| Formula | Case | Functional | Remark | Result |
|---|---|---|---|---|
| prereaction complex for gas-phase formation of RhH₂(PH₂)(CO)₃ from RhH(CO)₃ and PH₃ by oxidative addition (OA) | calculated as a singlet | ωB97M-V//ωB97X-D3(BJ) | not checked against measurements | H − H(separated reactants) at 298 K -70.0 kJ mol⁻¹ |
| an O vacancy with added NH near the interface of HfO2/SiO2 on Si(001) (model 2) | 0.0 Å into the Si from interface 1, the upper (001) face of Si against SiO2 | HISS | one site in one model; not checked against measurements | EB vs. free NH radical, positive if bound, constant charge 0 5.70 eV; NH removal energy to a free NH radical with EF at the silicon valence-band maximum 5.70 eV; Eb relative to an isolated NH radical (positive if bound), EF at midgap of Si 5.70 eV; binding energy (positive if bound) relative to a free NH radical, Fermi level at the CBM of Si 5.70 eV |
| substitutionally Sb-doped MgZnO₂ (Pmc21), Sb_Zn on 3.12% of the Zn sites, 6.6×10²⁰ cm⁻³ | long-range-ordered alloy, q = 0 dopant with periodic images, r2SCAN lattice of the undoped host, site point group m, no SOC | TASK on r2SCAN geometries | not checked against measurements | calculated host bandgap before doping 3.782 eV |
| amorphous oxide of Ga and Zn in the atomic ratio 1:1 | O atom (bonded to 4 Zn; to 3 Zn without the defect; 2.50 Å from the defect) at an O vacancy holding two H (charge 0; as two H on metals; the missing O was bonded to 1 Ga and 2 Zn; nearest metals Ga at 1.8 Å, Zn at 2.0 Å, Zn at 2.1 Å, Zn at 2.8 Å and Zn at 3.7 Å) | DFT-r2SCAN | not checked against measurements; a learned potential made the glass; with the core hole its sign may differ | initial-state O 1s binding energy relative to the average for oxygen in the defect-free film -0.63 eV; initial-state contribution to the O 1s binding energy shift, referenced to the same atom with no defect present 0.17 eV |